r2SCAN+rVV10 predicts that Ga2 Se1 Te3 Zn1 (space group P1, No. 1) has a volume per atom of 28.5 A^3/atom.